DFT results

r2SCAN+rVV10 predicts that a freestanding (001)-oriented HfO$_{2}$ thin film 2 cation layers thick, cut from the ferroelectric orthorhombic Pca2_1 phase (polarization along c, 1 OH⁻ adsorbed on the positive surface and 1 H⁺ on the negative surface per 26 Å² cell) (remark: not checked against measurements) has a polar displacement in the film's middle as a share of the bulk's (along the bulk's direction) of 115 %, a polar displacement of the cations relative to the anions in the film's middle (in-plane magnitude) of 0.063 Å and a polar displacement of the cations relative to the anions in the film's middle (toward the positive face) of 0.331 Å.
r²SCAN predicts that an O atom (bonded to 3 Zn; to 1 In and 3 Zn without the defect; 2.92 Å from the defect) at an O vacancy holding one H (charge -1; as H on metal; the missing O was bonded to 1 In and 3 Zn; nearest metals In at 1.6 Å, In at 1.8 Å, Zn at 2.0 Å, Zn at 3.6 Å and In at 3.9 Å) in amorphous phase of InGaZnO$_{4}$ (270 K/ps quench) (remark: not checked against measurements; a learned potential made the glass; metals trap two of the electrons, and in HSE06 such forms are almost never as stable as charge +1; includes a lasting rearrangement of the glass; without the cell's charged background, about 0.2 eV higher per unit of positive charge; with the core hole its sign may differ) has an initial-state O 1s binding-energy shift (relative to its element's mean in the defect-free film) of -0.59 eV and an initial-state O 1s binding-energy shift (relative to the same atom without the defect) of -0.82 eV.
HSE06 on r2SCAN geometries gives an O atom (bonded to 3 Ga; 2.78 Å from the defect) at interstitial H (charge -1; as a hydroxyl; nearest metals Ga at 2.3 Å, Ga at 2.6 Å, Ga at 2.7 Å, In at 2.8 Å and Ga at 3.1 Å) in amorphous In-Ga-O with In:Ga = 1:2 (remark: such values missed their lab check; a learned potential made the glass; metals trap two of the electrons, and in HSE06 such forms are almost never as stable as charge +1; includes a lasting rearrangement of the glass) a quadrupole coupling C_Q of ¹⁷O of 5.28 MHz.
r2SCAN+rVV10 predicts that Sc-doped monoclinic Hf$_{0.5}$Zr$_{0.5}$O$_{2}$ (P21/c) with Sc on 6.25% of cation sites and charge-compensating vacancies on 1.56% of O sites (in-plane lattice fixed to the polar phase's (111) plane at +2% biaxial strain, most stable orientation of this phase, one Hf$_{15}$Zr$_{15}$Sc$_{2}$O$_{63}$ special quasirandom structure) has a mean Born effective charge of Sc of 3.90 e, a mean Born effective charge of Hf of 5.17 e, a mean Born effective charge of Zr of 5.25 e and a mean Born effective charge of O of -2.60 e.
r²SCAN gives the recoil ejection of CH3 from the surface of α-cristobalite SiO2(101) with 4.9 Si-CH3 per nm² (surface-normal impulse toward the vacuum on all of CH$_{3}$, linked to the slab by 1 C–Si bond, its C located 0.70 Å below the uppermost atom, 1.63 nm² cell at 0 K) a length of its C-Si bond to the surface (before the kick) of 1.84 Å, a mean C-H bond length within the group (before the kick) of 1.09 Å, a total Bader charge of the group (before the kick) of -0.68 e, a Bader charge of the kicked C (before the kick) of -0.81 e and a mean Bader charge of the Si bonded to it (before the kick) of 3.12 e.
HSE gives wurtzite AlN with 8.33% In and 8.33% La on the cation sublattice (fully relaxed Al$_{40}$In$_{4}$La$_{4}$N$_{48}$ supercell, one special quasi-random structure) a static permittivity perpendicular to c (at fixed strain) of 9.62 and a static permittivity along c (at fixed strain) of 11.26.
HSE06 on r2SCAN+rVV10 geometries predicts that rock salt Al0.67Sc0.33N with P on 8.33% of the anion sites (stress-free, one quasi-random Al32Sc16P4N44 cell) (remark: the same calculation in r2SCAN+rVV10 missed its lab check) has an energy relative to the wurtzite phase of 226.4 meV per formula unit.
r2SCAN+rVV10 predicts that a parallel bilayer of WSe2 with its upper layer shifted 5/12 of the cell's long diagonal from AbA AbA stacking (under a vertical pressure of 1 GPa, sites lettered from the bottom, anions in capitals, AbA BcB is at 1/3) (remark: not checked against measurements) has an energy (enthalpy) relative to AbA BcB stacking of 11.50 meV per unit cell, an interlayer spacing between the facing atomic planes of 3.212 Å and an electrostatic potential step (vacuum above minus below) of -39.9 mV.
PBEsol on r2SCAN+rVV10 geometries predicts that perovskite CaTiO3 with 1 Sn for Ti in 8 formula units (stress-free, space group P1, pseudocubic axes a ≤ b ≤ c) (remark: not checked against measurements) has a mean Born effective charge of Ca along a of 2.41 e, a mean Born effective charge of Ca along b of 2.46 e, a mean Born effective charge of Ca along c of 2.45 e, a mean Born effective charge of Ti along a of 6.72 e, a mean Born effective charge of Ti along b of 6.68 e and a mean Born effective charge of Ti along c of 6.60 e.
r2SCAN+rVV10 predicts that a C atom (in C5MoO5; bonded to O and Mo, and to 3 Mo of the surface) of reacted Mo(CO)6 (split into C5MoO5 (on Mo and O) and CO (on Mo)) on p(2×1)-O/Mo(110) (0.5 ML, threefold hollow) (adsorbed at a surface density of 0.89 × 10¹⁴ per cm²) (remark: other products may be lower) has a bond length C-O of 1.25 Å, a bond length C-Mo of 2.21 Å, a shortest bond length C-Mo (to the surface) of 2.14 Å, a longest bond length C-Mo (to the surface) of 2.36 Å and a height above the adsorbate-free surface's top heavy atom of 0.5 Å.
r²SCAN gives W-site Pd at a (110) planar stacking fault (SF) in tungsten silicide (WSi$_{2}$) (space group No. 139) (one half-crystal displaced by 1/4[1-11] relative to the other) (remark: not checked against measurements) a segregation energy (on the site nearest the fault plane, negative if bound) of 0.478 eV and a segregation energy (on the lowest site near the fault, negative if bound) of -0.293 eV.
ωB97M-V/SMD//B3LYP-D4 gives the aqueous oxidation of the Si-H bond of Si(BH3⁻)(SiH3)(OH)-H (a cluster model of silicon with boron) by H2O2 (etchant conc. 1 M, single-step oxidation, 3 added explicit H₂O) (remark: this method missed its lab check; the change with temperature is unreliable; B3LYP-D4 and ωB97M-V disagree, so the saddle may be misplaced; probably too high, as this functional overestimates saddles with a long O-O bond) a Gibbs energy barrier at 80 °C (largest rise from the reactants or any minimum reached first) of 152.9 kJ/mol and a log10 of the Eyring rate per bond in s⁻¹ (80 °C, 1 mol/L of etchant) of -9.7.